First-principles data

DFT-LDA gives tetragonal HfTaNbC3 (space group I4mm) a formation energy of -0.79 eV per atom. GGA-PBE predicts that monoclinic In3GaNAs3 (space group Pm) has a formation energy of -0.09 eV per atom. r²SCAN predicts that monoclinic Ti4IrNi3Si4 (space group Pm) has a formation energy of -0.91 eV per atom. GGA-PBEsol predicts that MoSnS2Te2 (space group Imm2) has a formation energy of -0.32 eV per atom. GGA-PBEsol gives hexagonal ordered Ta0.5Nb0.5P (space group P-6) a formation energy of -0.46 eV per atom. revPBE+D3(BJ) predicts that thortveitite-type Cd2As2O7 (space group C2/m) has a formation energy of -0.98 eV per atom. DFT-LDA predicts that tetragonal GeSc2Te4 (space group I-4m2) has a formation energy of -0.82 eV per atom. MACE-MPA-0 (machine-learned potential) gives trigonal Zr2TiSe6 (space group P-3m1) a formation energy of -1.00 eV per atom. GGA-PBEsol predicts that orthorhombic ordered InP0.25As0.75 (space group Amm2) has a formation energy of -0.19 eV per atom. SevenNet-l3i5 (machine-learned potential) gives BaCaH4 (space group Pmn21) a formation energy of -0.48 eV per atom. GGA-PBEsol predicts that tetragonal LiLaAg4Ge4 (space group P4mm) has a formation energy of -0.18 eV per atom. PET-MAD-S 1.6 (machine-learned potential) predicts that BaHg2Si2Se7 (space group Pc) has a formation energy of -0.71 eV per atom. MACE-MPA-0 (machine-learned potential) gives Ta8C5 (space group R-3m) a formation energy of -0.61 eV per atom. r²SCAN gives trigonal Ag3Bi2SbTe6 (space group P-3m1) a formation energy of -0.15 eV per atom. r²SCAN gives SbAlSe2Te (space group R3m) (remark: doubtful: it includes the strain energy of another functional's geometry) a formation energy of -0.41 eV per atom. GGA-PBEsol gives hexagonal NbCo6Ge4Si2 (space group P-6m2) a formation energy of -0.43 eV per atom. SevenNet-0 (machine-learned potential) gives trigonal AuGaO2 (space group P3m1) a formation energy of -0.75 eV per atom. DFT-LDA gives LaIr5 (space group P6/mmm) (remark: doubtful: it includes the strain energy of another functional's geometry) a formation energy of -0.19 eV per atom. GGA-PBEsol gives orthorhombic ordered Ta0.5Nb0.5As (space group Pmm2) a formation energy of -0.67 eV per atom. WC predicts that SrCaRu2O6 (space group I-42m) (remark: doubtful: it includes the strain energy of another functional's geometry) has a formation energy of -1.87 eV per atom. GGA-PBEsol predicts that Pb3Zr2S7 (space group I4/mmm) has a formation energy of -0.88 eV per atom. GGA-PBE predicts that tetragonal CuSnP2 (space group I-42d) has a formation energy of -0.03 eV per atom. GGA-PBEsol predicts that orthorhombic FeCoPtNi (space group Pmmm) (remark: doubtful: it includes the strain energy of another functional's geometry) has a formation energy of -0.12 eV per atom. SCAN gives rhombohedral LiAuBr2 (space group R-3m) (remark: doubtful: it includes the strain energy of another functional's geometry) a formation energy of -0.78 eV per atom.